r2SCAN+rVV10 gives BL LaGeI a work of separation of 0.219 J/m², a shear stiffness of 9.22 GPa/nm and a gap between the layers' outermost nuclei of 3.37 Å.

r2SCAN+rVV10 gives the hexagonal WS2 (0001)/cubic InAs (111)A interface a work of separation of 0.341 J/m², a shortest distance across of 3.27 Å and an interface dipole of 0.122 eV.